Simulation summary

Crystal, Functional, Remark, Result
one Zn adatom at the triangular-microfaceted B step of the Cu(111) surface, DFT (PBEsol), the same calculation in r2SCAN+rVV10 missed its lab check on barriers, "hopping barrier on the upper terrace 0.053 eV; hopping barrier along the step's foot 0.303 eV; barrier for descending the step by a hop, from its upper edge 0.279 eV; Ehrlich-Schwoebel barrier by a hop (descent saddle less terrace saddle) 0.215 eV; barrier for descending the step by exchange, from its upper edge 0.216 eV; Ehrlich-Schwoebel barrier by exchange (descent saddle less terrace saddle) 0.152 eV"
a single Mn adatom at a close-packed step of Au(100), r²SCAN+rVV10, this method missed its lab check on barriers, "hopping barrier on the upper terrace 0.792 eV; hopping barrier along the step's foot 0.510 eV; barrier for descending the step by a hop, from its upper edge 0.962 eV; Ehrlich-Schwoebel barrier by a hop (descent saddle less terrace saddle) 0.241 eV; barrier for descending the step by exchange, from its upper edge 0.267 eV; Ehrlich-Schwoebel barrier by exchange (descent saddle less terrace saddle) -0.455 eV"
isolated In adatom on Rh(111) at an A step (square microfacet), RPBE, the same calculation in r2SCAN+rVV10 missed its lab check on barriers, "hopping barrier on the upper terrace 0.057 eV; hopping barrier along the step's foot 0.307 eV; barrier for descending the step by a hop, from its upper edge 0.223 eV; Ehrlich-Schwoebel barrier by a hop (descent saddle less terrace saddle) 0.190 eV; barrier for descending the step by exchange, from its upper edge 0.820 eV; Ehrlich-Schwoebel barrier by exchange (descent saddle less terrace saddle) 0.787 eV"
a single Rh adatom at an A step (with a square microfacet) of Os(0001), RPBE, the same calculation in r2SCAN+rVV10 missed its lab check on barriers, "hopping barrier on the upper terrace 0.544 eV; hopping barrier along the step's foot 1.030 eV; barrier for descending the step by a hop, from its upper edge 0.646 eV; Ehrlich-Schwoebel barrier by a hop (descent saddle less terrace saddle) -0.150 eV; barrier for descending the step by exchange, from its upper edge 1.271 eV; Ehrlich-Schwoebel barrier by exchange (descent saddle less terrace saddle) 0.475 eV"
single Ti adatom at a densely packed step edge of Pt(100), DFT (PBEsol), "the same calculation in r2SCAN+rVV10 missed its lab check on barriers; the adatom is metastable, as it's lower once it enters or rearranges the surface", "hopping barrier on the upper terrace 1.361 eV; hopping barrier along the step's foot 0.962 eV; barrier for descending the step by a hop, from its upper edge 1.554 eV; Ehrlich-Schwoebel barrier by a hop (descent saddle less terrace saddle) 0.485 eV; barrier for descending the step by exchange, from its upper edge 0.465 eV; Ehrlich-Schwoebel barrier by exchange (descent saddle less terrace saddle) -0.604 eV"
a single In adatom at a close-packed step of Ta(110), RPBE, the same calculation in r2SCAN+rVV10 missed its lab check on barriers, "hopping barrier on the upper terrace 0.056 eV; hopping barrier along the step's foot 0.180 eV; barrier for descending the step by a hop, from its upper edge 0.457 eV; Ehrlich-Schwoebel barrier by a hop (descent saddle less terrace saddle) 0.341 eV; barrier for descending the step by exchange, from its upper edge 0.795 eV; Ehrlich-Schwoebel barrier by exchange (descent saddle less terrace saddle) 0.679 eV"
isolated Mg adatom on Hf(0001) at an A step (square microfacet), r²SCAN+rVV10, this method missed its lab check on barriers; the program warned about an electronic state; the slab's magnetism may be an artefact, hopping barrier on the upper terrace 0.160 eV; Ehrlich-Schwoebel barrier by a hop (descent saddle less terrace saddle) 0.678 eV; Ehrlich-Schwoebel barrier by exchange (descent saddle less terrace saddle) 1.238 eV
isolated Hf adatom on Ru(0001) at an A step (square microfacet), r²SCAN+rVV10, this method missed its lab check on barriers; the slab's magnetism may be an artefact, "hopping barrier on the upper terrace 0.335 eV; hopping barrier along the step's foot 0.641 eV; barrier for descending the step by a hop, from its upper edge 0.818 eV; Ehrlich-Schwoebel barrier by a hop (descent saddle less terrace saddle) 0.973 eV; barrier for descending the step by exchange, from its upper edge 0.368 eV; Ehrlich-Schwoebel barrier by exchange (descent saddle less terrace saddle) 0.522 eV"
a single Nb adatom at an A step (with a square microfacet) of Pd(111), r²SCAN+rVV10, "this method missed its lab check on barriers; the adatom is metastable, as it's lower once it enters or rearranges the surface; the slab's magnetism may be an artefact", "hopping barrier on the upper terrace 0.081 eV; hopping barrier along the step's foot 0.795 eV; barrier for descending the step by a hop, from its upper edge 1.548 eV; Ehrlich-Schwoebel barrier by a hop (descent saddle less terrace saddle) 1.467 eV; barrier for descending the step by exchange, from its upper edge 0.314 eV; Ehrlich-Schwoebel barrier by exchange (descent saddle less terrace saddle) 0.234 eV"
one Cu adatom at the triangular-microfaceted B step of the Mg(0001) surface, DFT (PBEsol), "the same calculation in r2SCAN+rVV10 missed its lab check on barriers; the adatom is metastable, as it's lower once it enters or rearranges the surface", "hopping barrier on the upper terrace 0.020 eV; hopping barrier along the step's foot 0.260 eV; barrier for descending the step by a hop, from its upper edge 0.383 eV; Ehrlich-Schwoebel barrier by a hop (descent saddle less terrace saddle) 0.267 eV; barrier for descending the step by exchange, from its upper edge 0.001 eV; Ehrlich-Schwoebel barrier by exchange (descent saddle less terrace saddle) -0.115 eV"
single Cu adatom at a densely packed step edge of Ni(100), r²SCAN+rVV10, this method missed its lab check on barriers, "hopping barrier on the upper terrace 0.581 eV; hopping barrier along the step's foot 0.403 eV; barrier for descending the step by a hop, from its upper edge 1.019 eV; Ehrlich-Schwoebel barrier by a hop (descent saddle less terrace saddle) 0.482 eV; barrier for descending the step by exchange, from its upper edge 1.036 eV; Ehrlich-Schwoebel barrier by exchange (descent saddle less terrace saddle) 0.500 eV"
single Hf adatom at a densely packed step edge of V(110), DFT (PBEsol), the same calculation in r2SCAN+rVV10 missed its lab check on barriers, "hopping barrier on the upper terrace 0.101 eV; hopping barrier along the step's foot 0.212 eV; barrier for descending the step by a hop, from its upper edge 1.306 eV; Ehrlich-Schwoebel barrier by a hop (descent saddle less terrace saddle) 1.336 eV; barrier for descending the step by exchange, from its upper edge 0.292 eV; Ehrlich-Schwoebel barrier by exchange (descent saddle less terrace saddle) 0.322 eV"
one Ta adatom at the triangular-microfaceted B step of the Co(0001) surface, RPBE, the same calculation in r2SCAN+rVV10 missed its lab check on barriers, "hopping barrier on the upper terrace 0.248 eV; hopping barrier along the step's foot 0.325 eV; barrier for descending the step by a hop, from its upper edge 1.166 eV; Ehrlich-Schwoebel barrier by a hop (descent saddle less terrace saddle) 1.078 eV; barrier for descending the step by exchange, from its upper edge 0.227 eV; Ehrlich-Schwoebel barrier by exchange (descent saddle less terrace saddle) 0.139 eV"
isolated Sb adatom on Zn(0001) at an A step (square microfacet), r²SCAN+rVV10, this method missed its lab check on barriers, "hopping barrier on the upper terrace 0.132 eV; hopping barrier along the step's foot 0.561 eV; barrier for descending the step by a hop, from its upper edge 0.088 eV; Ehrlich-Schwoebel barrier by a hop (descent saddle less terrace saddle) -0.043 eV; barrier for descending the step by exchange, from its upper edge 0.088 eV; Ehrlich-Schwoebel barrier by exchange (descent saddle less terrace saddle) -0.043 eV"
single Fe adatom at a densely packed step edge of Ag(100), DFT (PBEsol), "the same calculation in r2SCAN+rVV10 missed its lab check on barriers; the adatom is metastable, as it's lower once it enters or rearranges the surface", "hopping barrier on the upper terrace 0.746 eV; hopping barrier along the step's foot 0.457 eV; barrier for descending the step by a hop, from its upper edge 0.986 eV; Ehrlich-Schwoebel barrier by a hop (descent saddle less terrace saddle) 0.335 eV; barrier for descending the step by exchange, from its upper edge 0.306 eV; Ehrlich-Schwoebel barrier by exchange (descent saddle less terrace saddle) -0.344 eV"